| crystal | system | method | remark | isotropic ⁶⁹Ga hyperfine coupling a [MHz] | axial ⁶⁹Ga hyperfine coupling b (A∥ = a + 2b) [MHz] |
|---|---|---|---|---|---|
| GaN | vacant Ga site neighboring Ga-site Si, charge -1, spin 1/2, about C1 symmetry, nucleus: Ga with 4 N at 1.92 to 1.96 Å, 1.92 Å from the atom with the most spin, the lower in isotropic coupling's size of 2 such | PBEsol on HSE06 geometries | the isotropic part lacks core polarization | -76.8 | 1.23 |